DFT results

Formula; Space group; Functional; Remark; Formation energy [eV/atom]
Ni2Cu3Al4In; Cm; LDA; doubtful: it includes the strain energy of another functional's geometry; -0.29